{"compound": "WVGeSi3", "space_group": "P4mm", "method": "SevenNet-l3i5 (machine-learned potential)", "second-order elastic constant C44 [GPa]": 112.0}
{"compound": "Hf4WSi5", "space_group": "R-3m", "method": "MACE-MPA-0 (machine-learned potential)", "second-order elastic constant C44 [GPa]": 98.02, "ν (Hill average)": 0.328, "speed of sound (longitudinal, polycrystalline) [km/s]": 4.354, "transverse wave speed cT in a polycrystalline solid [km/s]": 2.202, "Debye temperature (elastic) [K]": 279.1}
{"compound": "LaSr4", "space_group": "R-3m", "method": "PET-OMAD-S (machine-learned potential)", "second-order elastic constant C44 [GPa]": 5.53, "ν (Hill average)": 0.293, "speed of sound (longitudinal, polycrystalline) [km/s]": 2.606, "transverse wave speed cT in a polycrystalline solid [km/s]": 1.410, "Debye temperature (elastic) [K]": 129.6}
{"compound": "ScBiSe2Te", "space_group": "R3m", "method": "PET-OMat-S+D3(BJ) (machine-learned potential)", "second-order elastic constant C44 [GPa]": 20.03, "ν (Hill average)": 0.271}
{"compound": "rock-salt scandium monoselenide", "method": "PBE", "second-order elastic constant C44 [GPa]": 21.75, "ν (Hill average)": 0.295, "speed of sound (longitudinal, polycrystalline) [km/s]": 5.181, "transverse wave speed cT in a polycrystalline solid [km/s]": 2.795, "Debye temperature (elastic) [K]": 338.9}
{"compound": "CdHgSTe", "space_group": "R3m", "method": "Stillinger-Weber (force field)", "second-order elastic constant C44 [GPa]": 19.69, "ν (Hill average)": 0.322, "speed of sound (longitudinal, polycrystalline) [km/s]": 3.417, "transverse wave speed cT in a polycrystalline solid [km/s]": 1.753, "Debye temperature (elastic) [K]": 190.0}
{"compound": "AuLiZn2", "space_group": "Fm-3m", "system": "on the lattice of AuScZn2", "method": "PBE", "second-order elastic constant C44 [GPa]": 45.02, "ν (Hill average)": 0.337}
{"compound": "Fe2Pt3Pd3", "space_group": "P-4m2", "method": "EAM (force field)", "second-order elastic constant C44 [GPa]": 98.20, "ν (Hill average)": 0.368, "speed of sound (longitudinal, polycrystalline) [km/s]": 4.742, "transverse wave speed cT in a polycrystalline solid [km/s]": 2.166, "Debye temperature (elastic) [K]": 302.7}
{"compound": "NbSiC2", "space_group": "P3m1", "method": "SevenNet-0 (machine-learned potential)", "second-order elastic constant C44 [GPa]": 45.04, "ν (Hill average)": 0.366, "speed of sound (longitudinal, polycrystalline) [km/s]": 7.946, "transverse wave speed cT in a polycrystalline solid [km/s]": 3.655, "Debye temperature (elastic) [K]": 530.9}
{"compound": "Mg2LiIr3In2", "space_group": "P-4m2", "method": "MACE-MPA-0 (machine-learned potential)", "second-order elastic constant C44 [GPa]": 78.65}
{"compound": "Ta2V2CN3", "space_group": "P3m1", "method": "MACE-MPA-0 (machine-learned potential)", "second-order elastic constant C44 [GPa]": 104.6}
{"compound": "HS", "space_group": "P41212", "method": "SevenNet-l3i5+D3(BJ) (machine-learned potential)", "second-order elastic constant C44 [GPa]": 8.18, "ν (Hill average)": 0.281}
{"compound": "WMoN2", "space_group": "P63/mmc", "method": "MACE-MPA-0 (machine-learned potential)", "second-order elastic constant C44 [GPa]": 217.1}
{"compound": "TaNbN", "space_group": "P3m1", "method": "PET-OMAD-S (machine-learned potential)", "second-order elastic constant C44 [GPa]": 77.29, "ν (Hill average)": 0.338, "speed of sound (longitudinal, polycrystalline) [km/s]": 5.502, "transverse wave speed cT in a polycrystalline solid [km/s]": 2.725, "Debye temperature (elastic) [K]": 385.0}
{"compound": "In6AlBN8", "space_group": "P-42m", "method": "MACE-MPA-0 (machine-learned potential)", "second-order elastic constant C44 [GPa]": 81.78}
{"compound": "AuCu3-type LaTl3", "method": "r2SCAN", "second-order elastic constant C44 [GPa]": 25.72, "ν (Hill average)": 0.312, "speed of sound (longitudinal, polycrystalline) [km/s]": 2.715, "transverse wave speed cT in a polycrystalline solid [km/s]": 1.419, "Debye temperature (elastic) [K]": 154.5}